At the LAK on r2SCAN geometries level, an In atom (bonded to 5 O; 3.33 Å from the defect) at interstitial H (charge +1; as a hydroxyl; nearest metals Zn at 2.4 Å, Ga at 2.5 Å, Ga at 2.6 Å, In at 2.8 Å and In at 3.0 Å) in low-density amorphous InGaZnO₄ (4.75 g/cm³) (remark: such values missed their lab check, which had only other elements; a learned potential made the glass; includes a lasting rearrangement of the glass) shows an indium-115 quadrupolar coupling C_Q of -161 MHz.